Calculations on the neutral hydrolysis of the Si–H bond of SiGe in aqueous media (cluster model: SiH(GeH3)F–H) (model with 3 extra explicit waters, reacting associatively in pure water) with ωB97M-V/SMD//B3LYP-D4 (remark: this method missed its lab check) yield a free energy of the pre-reaction complex with respect to the isolated reactants at 25 °C of 18.4 kJ/mol, a G(TS1) − ΣG(isolated reactants) at 25 °C (Si–O bond formation and 2 H transfers) of 66.5 kJ/mol, a G(adduct intermediate) − G(separated reactants) at 25 °C of 65.2 kJ/mol, a G_rel of the second TS (Si–H bond rupture with H transfer, 25 °C, zero at the isolated reactants) of 76.1 kJ/mol and a ΔG of the product complex vs. separated reactants (25 °C) of -63.5 kJ/mol.
Calculations on Mo on C's site in C (Fd-3m) (neutral, 2 unpaired electrons) with PBEsol (partly with r²SCAN force constants) + T-matrix (remark: not checked against measurements; leaves out scattering by the defect's spin or reorientation; from a small supercell, whose images affect the defect strongly) yield a phonon-scattering resonance frequency f_res of 5.1 THz.